non-crystalline SiBCN with 8 atom % H (represented by Si28B24N54C8H10), reaction B-N + CH3OH → B-OCH3 + H-N of one molecule with one B-N bond, at one 1.44 Å bond picked as typical, with the attacked B bonded to 2 N and 1 C, and the leaving N to 2 B and 1 Si at angles of 117° and 121° to the bond by r2SCAN+rVV10 (remark: barely checked against measurements; the glass is a bond-switching model; other bonds change too; this glass's gap and easiest reactions may be those of defects; probably about 0.2 eV too low, to judge by coupled cluster on molecules; the attacked bond doesn't fully break) → reaction barrier measured from the molecule's most stable state beside the bond 1.83 eV
β-Si3N4(0001) slab capped with 6.0 NH2/nm² and 6.0 NH/nm², etch step (*N)GeF3 + HF(g) → *NH + GeF4(g) (HF breaking the last Ge-N back bond; once the site has reacted with 2 HF; Ge in place of the reacting Si atom; the site also has a dative bond to *NH; the site also has a dative bond to *NH2), 1.50 nm² cell by RPBE//r2SCAN+rVV10 (remark: r2SCAN+rVV10 missed its lab check on barriers; a higher saddle may lie on the way; other bonds change too; the reference surface relaxed to a lower form) → E_act (adsorbed reactants → TS) 1.47 eV, transition-state energy minus the sum of the isolated reactant energies 1.14 eV
clean Ge(001) 2×1, reaction SiF4(g) → SiF3* + F* (dissociative adsorption; the two halves go to the two atoms of one dimer) at whichever two nearby dimer atoms give the lowest path (bare Ge and bare Ge), 2.56 nm² cell by r2SCAN+rVV10 (remark: this method missed its lab check on barriers) → barrier height referenced to the adsorbed state 0.72 eV, ΔE‡ measured from the infinitely separated reactants 0.41 eV, reverse barrier height E_b,rev 0.89 eV, ΔE‡_overall, largest rise from any state to a subsequent one 0.72 eV
La2O3 (0001) (hexagonal, hydroxylated, 10.0 OH/nm²), reaction O-TaCl4* + H2O → O-TaCl3(OH)* + HCl (co-reactant's ligand exchange; following O-H* + TaCl5 → O-TaCl4* + HCl; the grafted Ta is bonded to two O of the surface; one surface proton has also moved), 1.20 nm² cell by HSE06-D3(BJ)//r2SCAN+rVV10 (remark: r2SCAN+rVV10 missed its lab check on barriers; a lower path may exist; the saddle may be that of another motion) → barrier height referenced to the adsorbed state 0.78 eV, ΔE‡ measured from the infinitely separated reactants 0.03 eV, reverse barrier (from the adsorbed state) 0.84 eV, E_a,overall incl. desorption (largest energy increase from any state to a later one) 1.19 eV
β-ZrF4 (-111) surface, ligand transfer F* + AlH(CH3)2 → H* + AlF(CH3)2, which hands H to a top Zr atom (originally bonded to 6 F), 1.80 nm² cell by HSE06-D3(BJ)//r2SCAN+rVV10 (remark: r2SCAN+rVV10 missed its lab check on barriers; a higher saddle may lie on the way; a lower path may exist) → E(TS) − E(adsorbed state) 0.53 eV, relative energy of the transition state, with the separated reactants as zero -1.03 eV, backward barrier from the adsorbed product state 0.11 eV, E_a,overall (largest rise from any state to a later one, incl. desorption) 2.08 eV
α-cristobalite SiO2(101) with 4.9 single silanols per nm², reaction O-Zr(C5H5)(NMe2)2* + NH3 → O-Zr(NH2)(NMe2)2* + CpH (co-reactant's ligand exchange; following O-H* + ZrCp(NMe2)3 → O-Zr(C5H5)(NMe2)2* + HNMe2; the grafted Zr is bonded to one O of the surface), 1.63 nm² cell by HSE06-D3(BJ)//r2SCAN+rVV10 (remark: r2SCAN+rVV10 missed its lab check on barriers; a barrierless path may exist; a higher saddle may lie on the way) → E_act (adsorbed reactants → TS) 1.67 eV, energy of the activated complex with the isolated reactants taken as zero 1.00 eV, backward activation energy from the adsorbed product complex 0.43 eV, overall ΔE‡ including the desorption step (greatest rise from any state to any that follows it) 1.81 eV
Cl-covered Si(001)-(2×1) whose reaction site has one P atom directly underneath, reaction SiCl2(g) + Cl* → SiCl3* (insertion in a surface bond) at a surface Si atom, 2.36 nm² cell by RPBE//r2SCAN+rVV10 (remark: not checked against measurements) → activation energy (largest minimum-to-saddle rise) 0.84 eV, ΔE‡ measured from the infinitely separated reactants 1.00 eV, barrier of the reverse reaction, largest rise from a local minimum to a saddle point 1.25 eV
fluorinated bixbyite In2O3(111) with 3.4 F/nm², ligand transfer F* + GaCl3 → Cl* + GaFCl2, which hands Cl to a top In atom (originally bonded to 3 O and 3 F), 1.78 nm² cell by rev-vdW-DF2//r2SCAN+rVV10 (remark: r2SCAN+rVV10 missed its lab check on barriers; a higher saddle may lie on the way; the reagent may bind far more strongly at the surface's O) → E(TS) − E(adsorbed state) 1.32 eV
slab of Si(110) whose top-layer atoms are each capped with one H, etch step (*Si)(*SiH)2Si(OH) + H2O(g) + NH3(g) → (*SiH)2Si(OH)2 + *SiH + NH3(g) (H2O breaking the Si-Si back bond, with NH3 as the proton's relay), 1.25 nm² cell by HSE06-D3(BJ)//r2SCAN+rVV10 with a ωB97M-V cluster correction (remark: r2SCAN+rVV10 missed its lab check on barriers; a higher saddle may lie on the way; the saddle covers only a later part of the step) → E_act (adsorbed reactants → TS) 1.67 eV, transition-state energy minus the sum of the isolated reactant energies 0.85 eV
wurtzite-phase ZnO(0001) ALD starting surface with 5.6 bridging hydroxyls (OH) per nm², reaction O-H* + SiH3(NiPr2) → O-SiH3* + HNiPr2 (first ligand exchange), 1.08 nm² cell by HSE06-D3(BJ)//r2SCAN+rVV10 (remark: r2SCAN+rVV10 missed its lab check on barriers; a barrierless path may exist; a higher saddle may lie on the way; other bonds change too; the polar slab has an unscreened field) → barrier height referenced to the adsorbed state 0.32 eV
2×1-reconstructed Ge(001), otherwise H-terminated, reaction I* + H* → HI(g) (recombinative desorption) at facing atoms of two dimer rows (Ge-I and Sn-H), 2.56 nm² cell by HSE06-D3(BJ)//r2SCAN+rVV10 (remark: r2SCAN+rVV10 missed its lab check on barriers; a spin crossing wasn't calculated; its electronic state is in doubt; no saddle was found) → ΔE‡ 2.53 eV, E_a,overall incl. desorption (largest energy increase from any state to a later one) 2.53 eV
hydroxylated β-Ga2O3(010), with 5.8 terminal OH and 5.8 bridging OH per nm², reaction OH* + N2H4 → NHNH2* + H2O (surface group's replacement), 1.37 nm² cell by ωB97M-V//r2SCAN+rVV10 (remark: not checked against measurements; the barrier may be largely the molecule's release from another site) → barrier height referenced to the adsorbed state 1.23 eV, ΔE‡ measured from the infinitely separated reactants -0.24 eV, backward barrier from the adsorbed products 0.06 eV
bare (111) facet of bixbyite-structured Y2O3, ligand transfer O* + SiF4 → O-SiF3* + F*, which hands F to a top Y atom (originally bonded to 5 O), 1.94 nm² cell by HSE06-D3(BJ)//r2SCAN+rVV10 (remark: not checked against measurements; the barrier may be largely the molecule's release from another site; the ligand ends on another atom) → E(TS) − E(adsorbed state) 0.32 eV, relative energy of the transition state, with the separated reactants as zero -2.18 eV, transition-state energy relative to the final state, E_TS − E_FS 0.67 eV
bare Co(0001), reaction AlMe3 → AlMe2* + Me* (dissociative adsorption), 0.84 nm² cell by r2SCAN+rVV10 (remark: this method missed its lab check on barriers; a barrierless path may exist; other bonds change too) → barrier height with respect to the start of the path 0.10 eV, ΔE‡ measured from the infinitely separated reactants -1.45 eV, reverse barrier height E_b,rev 0.94 eV
amorphous Si2N2O with 1.7 NH2, 3.4 OH and 3.4 NH per nm², etch step (*NH)2(*O)SiF + HF(g) → (*NH)(*O)SiF2 + *NH2 (HF breaking the Si-N back bond, with a neighbouring group of the surface as the proton's relay), at a site where one Si atom starts bonded to F at 1.59, O at 1.64, N at 1.69, N at 1.71 Å, 1.18 nm² cell by HSE06-D3(BJ)//r2SCAN+rVV10 (remark: r2SCAN+rVV10 missed its lab check on barriers; its edge-sharing tetrahedra may be unusually reactive; one patch of a glass that a learned potential made; one site of one small amorphous model; the surface is metastable, as it has a lower form) → E(TS) − E(adsorbed state) 1.36 eV, relative energy of the transition state, with the separated reactants as zero 0.47 eV, transition-state energy relative to the final state, E_TS − E_FS 1.61 eV, max_(i<j) (E_j − E_i) along the reaction path 1.36 eV
Zr2Al2O7 with an amorphous structure, reaction Zr-O + H2 → Zr-H + H-O of one molecule with one Zr-O bond, at one 2 Å bond picked for a low product, with the attacked Zr bonded to 6 O, and the leaving O to 3 Zr at angles of 103° and 126° to the bond by rev-vdW-DF2 on r2SCAN+rVV10 geometries (remark: barely checked against measurements; a learned potential made the glass; other bonds change too; probably about 0.2 eV too low, to judge by coupled cluster on molecules; the search is unsure in glasses with a metal; includes the molecule's move from another atom, where it may react more easily; the attacked bond doesn't fully break) → reaction barrier measured from the molecule's most stable state beside the bond 0.56 eV